{"formula": "amorphous InGaZnO4", "case": "O atom (bonded to 3 In and 1 Zn; 2.94 Å from the defect) at interstitial H (charge +1; as a hydroxyl; nearest metals Ga at 2.3 Å, Zn at 2.5 Å, Zn at 2.5 Å, In at 2.6 Å and Zn at 2.7 Å)", "xc": "HSE06 on r2SCAN geometries", "remark": "such values missed their lab check; a learned potential made the glass", "quadrupole coupling C_Q of ¹⁷O [MHz]": 3.57}